Simulation summary

With rev-vdW-DF2, we obtain for a cyclopentadienylrhodium (RhCp) adlayer on Rh(100) (supercell area of 1.82 nm²) (remark: not checked against measurements; at best metastable in rev-vdW-DF2; lies above a mixture of thinner and denser layers in rev-vdW-DF2) an adsorbate formation energy averaged over the layer, 5.0 nm⁻², with chemical potentials set by Rh(s), CH4(g) and H2(g) of 5.29 eV. With r2SCAN + T-matrix and Boltzmann transport, we obtain for Pt on Zn's site in wurtzite ZnO [P63mc] (charge -1, 1 unpaired electron, Pt relaxed off the site, no free-carrier scattering, 1e20 defects/cm³, averaged over directions) (remark: this method missed its lab check on dopants that give free carriers; the defect's scattering is probably a little low; leaves out scattering by the defect's spin or reorientation) a reduction in lattice thermal conductivity at 300 K of 59 % and an additional thermal resistivity at 300 K of 29 m K/kW. Calculations on the surface step Si3H8* + F* → SiH3SiH2SiH2* + HF* on the Si-terminated (112) surface of tetragonal WSi2 with 14.5 pre-adsorbed F per nm² (supercell area of 1.24 nm²) with optB88-vdW//rev-vdW-DF2 (remark: not checked against measurements; the surface itself rearranges; the layer rearranges into a lower form than its reference; the layer rearranges into a higher form than its reference, and a lower one may exist; the layer has a lower arrangement that the search missed; may include a further rebuilding of the surface) yield a ΔrE for separately adsorbed species of 0.12 eV. Calculations on intact adsorbed O2 on bare Si0.5Ge0.5(100), with buckled dimers (p(2×2)) (coverage 0.82 per nm²) with r2SCAN on r2SCAN+rVV10 geometries (remark: one random arrangement of the alloy; at best metastable, as a reacted form is lower) yield a ΔE_vac (adsorbate-covered minus adsorbate-free surface) of 0.44 eV.